{"formula": "alpha-aluminum oxide", "case": "Y–Y complex (Y_Al–Y_Al), in its lowest form at each charge", "xc": "DD-r2SCAN", "remark": "not checked against measurements", "ΔV_rel (q = -1, EF = EV) [Å3]": 28.7, "trace of the relaxation volume tensor for q = -1, EF at the CBM [Å3]": 20.6}
{"formula": "4H-silicon carbide", "case": "vanadium substitutional on Si next to a B substitutional on Si, in its lowest form at each charge", "xc": "HSE06", "remark": "not checked against measurements", "ΔV_rel (q = -1, EF = EV) [Å3]": -2.7, "trace of the relaxation volume tensor for q = -1, EF at the CBM [Å3]": -3.1, "gradient of formation energy against tensile biaxial strain, (001) plane, charge -1, p-type limit (EF at VBM) [meV/%]": 78, "dE_f/dε for uniaxial stress ∥ [100] (ε > 0 in tension, q = -1, EF = E_VBM, min. over orientations) [meV/%]": 21, "max. dE_f/dε over orientations (uniaxial stress ∥ [100], tensile ε > 0, q = -1, EF = E_VBM) [meV/%]": 44}
{"formula": "m-zirconium dioxide", "case": "vacancy–Ti complex (V_O–Ti_Zr), in its lowest form at each charge", "xc": "DD-r2SCAN", "remark": "not checked against measurements", "ΔV_rel (q = +1, EF = EV) [Å3]": -4.1, "trace of the relaxation volume tensor for q = +1, EF at the CBM [Å3]": -3.8}
{"formula": "monoclinic hafnia", "case": "N–Ta complex (N_i–Ta_Hf), in its lowest form at each charge", "xc": "r2SCAN", "remark": "not checked against measurements", "Ω_rel at q = 0 [Å3]": 5.1, "slope of the defect formation energy versus biaxial strain in the (001) plane (tensile positive) for charge state 0 [meV/%]": 76, "strain coefficient of the formation energy for uniaxial stress along [100], tension positive, charge state q = 0 [meV/%]": -27}